First-principles data

rev-vdW-DF2 predicts that Ru(CH3C(CH2)CHC(CH2)CH2)(EtCp) adsorbed on Ru(10-15) has a minimum Ru(ads)-Ru(surf) bond distance of 2.49 angstrom, a d$_{min}$(C–Ru), adsorbate C to surface Ru of 2.14 angstrom, a d$_{min}$(H–Ru), adsorbate H to surface Ru of 1.92 angstrom, a maximum Ru–C bond distance in the adsorbate of 2.25 angstrom, a largest C-C bond length inside the adsorbate of 1.53 angstrom and a C–H bond distance in the adsorbate of 1.16 angstrom.